Simulation summary

crystal & space group & functional & remark & magnetization M [Bohr magnetons per atom] \\
\hline
NiCa$_2$N$_2$ & I4/mmm, no. 139 & DFT (r2SCAN) & - & 0.0 \\
LaCa$_2$Na$_4$N$_2$ & P$\bar{3}$m1, no. 164 & vdW-DF-cx & - & 0.0 \\
Ba3Sb2O8 & R-3m & DFT (r2SCAN) & - & 0.0 \\
oxygen monofluoride (OF) & C2, no. 5 & rev-vdW-DF2 & - & 0.0 \\
CaCrTi(PO4)3 & R3c & r2SCAN+U & - & 0.0 \\
GeSeS & Cc & DFT (r2SCAN) & - & 0.0 \\
In$_{16}$Mn$_7$CdO$_{32}$ & C2, no. 5 & r2SCAN+U & the magnetic order is undecided & 0.1 \\
Li$_2$NaK$_3$P$_{18}$ & P1, no. 1 & hybrid DFT (HSE06) & - & 0.0 \\
germanium monoselenide (GeSe) & P2$_1$3, no. 198 & DFT (r2SCAN) & - & 0.0 \\
TiHf$_3$O$_2$N$_4$ & Ibca, no. 73 & hybrid DFT (HSE06) & - & 0.0 \\
BeSi3As2 & I-4m2 & DFT (r2SCAN) & - & 0.0 \\
Pd$_3$Se$_4$ & C2/m, no. 12 & DFT-LDA & - & 0.0 \\
lithium vanadium oxyfluoride (Li$_2$VO$_2$F) & P6$_3$/mmc, no. 194 & r2SCAN+U & - & 0.0 \\
TlV3O8 & P21/m & r2SCAN+U & - & 0.0 \\
MoYBaKO$_6$ & F$\bar{4}$3m, no. 216 & DFT (r2SCAN) & - & 0.0 \\
LiGaGe2Si5As2 & P3m1 & r2SCAN+rVV10 & - & 0.0 \\